Calculated properties

| Crystal | System | Functional | Remark | ²H quadrupole coupling C_Q (eQV_zz/h) [MHz] | EFG asymmetry parameter η |
|---|---|---|---|---|---|
| underdense amorphous InGaZnO4 of density 4.75 g/cm³ | H atom (neighbours Ga at 1.54 Å (which has 3 O), Zn at 2.00 Å (4 O); nearest O at 2.47 and 2.75 Å; H at 2.19 Å) at an O vacancy holding two H (charge 0; as two H on metals; the missing O was bonded to 2 In, 1 Ga and 1 Zn; nearest metals Zn at 2.0 Å, Ga at 2.4 Å, In at 2.5 Å, In at 2.5 Å and Ga at 3.3 Å) | r2SCAN | such values missed their lab check, which had only other elements; a learned potential made the glass | 0.095 | 0.01 |